hydroxylated monoclinic ZrO2(-111), with 4.5 bridging OH per nm², surface Zr atom (bonded to 6 O, and to O of the adsorbate; 1.2 Å below the adsorbate-free surface's top heavy atom) beside adsorbed atomic O, coverage 0.75 per nm² | HSE06 ΔSCF on r²SCAN+rVV10 geometries (remark: its lab check passed, but had no case like this; its calibration, in a metal, may not carry over; a bond of the surface opens; less sure for a transition metal in a compound) | Zr 3d5/2 core-level binding energy (CLBE, from the surface's pre-adsorption vacuum level, aligned to one measured peak): 186.67 eV